Simulation summary

r2SCAN meta-GGA gives CoPtGa$_{2}$ (P4/mmm) an interband part of Im ε(ω) at a photon energy of 3 eV of 11 and an interband part of Im ε(ω) at a photon energy of 5 eV of 8.6. r2SCAN meta-GGA gives TiCo$_{4}$Ir (F$\bar{4}$3m) an interband part of Im ε(ω) at a photon energy of 3 eV of 21 and an interband part of Im ε(ω) at a photon energy of 5 eV of 7.7. r2SCAN meta-GGA predicts that AuInGa (P4/nmm) has an interband part of Im ε(ω) at a photon energy of 0.5 eV of 83, an interband part of Im ε(ω) at a photon energy of 0.75 eV of 55, an interband part of Im ε(ω) at a photon energy of 1 eV of 37, an interband part of Im ε(ω) at a photon energy of 1.25 eV of 26, an interband part of Im ε(ω) at a photon energy of 1.5 eV of 19 and an interband part of Im ε(ω) at a photon energy of 2 eV of 29. r2SCAN meta-GGA gives Zr3Ni2RhAl3 (P-62m) an interband part of Im ε(ω) at a photon energy of 3 eV of 15 and an interband part of Im ε(ω) at a photon energy of 5 eV of 9.0. r2SCAN meta-GGA predicts that SrMgAu$_{10}$ (Pmmm) has an interband part of Im ε(ω) at a photon energy of 0.5 eV of 97, an interband part of Im ε(ω) at a photon energy of 0.75 eV of 40, an interband part of Im ε(ω) at a photon energy of 1 eV of 21, an interband part of Im ε(ω) at a photon energy of 1.25 eV of 14, an interband part of Im ε(ω) at a photon energy of 1.5 eV of 12 and an interband part of Im ε(ω) at a photon energy of 2 eV of 12. r2SCAN meta-GGA predicts that FeCo2AuN (iron cobalt gold nitride) (P4/mmm) has an interband part of Im ε(ω) at a photon energy of 3 eV of 13 and an interband part of Im ε(ω) at a photon energy of 5 eV of 12. r2SCAN meta-GGA predicts that LaRh3Ge2 (P6/mmm) has an interband part of Im ε(ω) at a photon energy of 3 eV of 12 and an interband part of Im ε(ω) at a photon energy of 5 eV of 8.0. r2SCAN meta-GGA predicts that gersdorffite (NiAsS) (P2$_{1}$3) has an interband part of Im ε(ω) at a photon energy of 0.5 eV of 57, an interband part of Im ε(ω) at a photon energy of 0.75 eV of 19, an interband part of Im ε(ω) at a photon energy of 1 eV of 18, an interband part of Im ε(ω) at a photon energy of 1.25 eV of 21, an interband part of Im ε(ω) at a photon energy of 1.5 eV of 20 and an interband part of Im ε(ω) at a photon energy of 2 eV of 14.